Simulation summary

amorphous InGaZnO₄ cooled from the melt at 3 K/ps, O atom (bonded to 1 In, 1 Ga and 1 Zn; 3.14 Å from the defect) at an O vacancy holding one H (charge -1; as H on metal; the missing O was bonded to 2 Ga and 1 Zn; nearest metals Ga at 1.6 Å, Zn at 1.7 Å, Ga at 2.1 Å, Ga at 3.1 Å and Zn at 3.5 Å) by DFT-r2SCAN (remark: not checked against measurements; a learned potential made the glass; it may ionize in a larger cell; metals trap two of the electrons, and in HSE06 such forms are almost never as stable as charge +1; without the cell's charged background, about 0.2 eV higher per unit of positive charge; with the core hole its sign may differ) -> initial-state oxygen 1s core-electron binding energy minus its mean value in the film without defects -0.68 eV, defect-induced initial-state shift in the O 1s binding energy of the same atom -0.32 eV